Simulation summary

Q: What does PET-OMat-S (machine-learned potential) give for WNiAl2 (Fm-3m)?
A: The Hill shear modulus is 40.30 GPa, the E$_{Hill}$ is 111.7 GPa, the elastic stiffness constant C$_{11}$ is 195.8 GPa, the elastic stiffness constant C$_{12}$ is 148.4 GPa, the elastic stiffness constant C$_{44}$ is 57.44 GPa and the ν (Hill average) is 0.387.

Q: What does r²SCAN+SOC give for a neutral Pt-on-Al antisite defect ($\mathrm{Pt_{Al}}$) (next to 4 Pt and 3 Ru) in Ru$_3$Pt$_4$NiAl$_4$ (Cm, no. 8) (36-atom host supercell, chemical potentials taken from the elemental phases) (remark: doubtful: it includes the strain energy of another functional's geometry)?
A: The formation energy is 1.53 eV.